Computed values

With HISS, we obtain for monoclinic Ag1 O8 P3 (C2/m) an electron band mass of 0.64 mₑ.

With GAM, we obtain for a sheet of monoclinic Ag1 C1 N1 O1 (P21/m) (1-layer-thick film) an electron band mass of 0.72 mₑ.

Calculations on CsCrTe2 (R-3m) with HSE06 hybrid DFT yield an electron band mass of 0.28 mₑ.

With rVV10, we obtain for rhombohedral Al1 Si1 Te1 (R-3m) an electron band mass of 0.29 mₑ.

With SOGGA, we obtain for monoclinic Li8 O16 Se3 Te1 (P2) an electron band mass of 0.75 mₑ.

With DFT (PBEsol), we obtain for hexagonal Al1 C1 O1 Y1 (P63mc) an electron band mass of 0.47 mₑ.

With HSE06 hybrid DFT, we obtain for cubic Ba1 Ge1 Mg1 (P213) an electron band mass of 0.27 mₑ.

Calculations on trigonal H1 Mg1 P1 Ra1 (P3m1) with DFT (PBEsol) yield an electron band mass of 0.31 mₑ.

With DFT (PBEsol), we obtain for Nb2FeNiSn2 (I-42d) an electron band mass of 0.82 mₑ.

Calculations on CsRbPdH4 (P-4n2) with SCAN yield an electron band mass of 1.06 mₑ.

With mTASK, we obtain for rhombohedral Au1 Co1 S2 (R-3m) an electron band mass of 0.49 mₑ.

Calculations on orthorhombic O3 Si1 Sr1 (Pna21) with r2SCAN+D3(BJ)-ATM yield an electron band mass of 0.51 mₑ.

Calculations on La6BiSbO6 (Cm) with DFT (PBEsol) yield an electron band mass of 0.83 mₑ.

Calculations on C16N8H48BrCl3 (P1) with r2SCAN meta-GGA yield an electron band mass of 1.17 mₑ.

With HSE06 hybrid DFT, we obtain for rhombohedral Ge1 Hf1 Mg2 O6 (R3) an electron band mass of 0.47 mₑ.

With DFT (PBEsol), we obtain for monoclinic F6 K3 Sc1 (C2/m) an electron band mass of 0.59 mₑ.

Calculations on Cs2KCr3Te6 (C2/m) with rMS-RPBEl (remark: doubtful) yield an electron band mass of 0.33 mₑ.

Calculations on a sheet of tetragonal ordered AuBr0.5I0.5 (P42cm) (2 layers thick) with r2SCAN meta-GGA yield an electron band mass of 1.09 mₑ.

Calculations on tetragonal Cs1 Sb1 Sr1 (P4/nmm) with AK13 (remark: doubtful) yield an electron band mass of 1.42 mₑ.

Calculations on orthorhombic ordered PbS0.2Te0.6Se0.2 (Imm2) with DFT (PBEsol) (remark: doubtful: the gap is so narrow that the bands may be inverted) yield an electron band mass of 0.14 mₑ.

Calculations on monoclinic Bi1 K2 La1 Se4 (P2/m) with HSE06 hybrid DFT (remark: doubtful) yield an electron band mass of 0.30 mₑ.

With AM05, we obtain for CsIF6 (R-3) an electron band mass of 2.56 mₑ.

With r2SCAN meta-GGA, we obtain for Cd2Zn6Se5STe2 (Cm) an electron band mass of 0.12 mₑ.

Calculations on tetragonal ordered YOBr0.5I0.5 (P4mm) with HSE12 yield an electron band mass of 2.81 mₑ.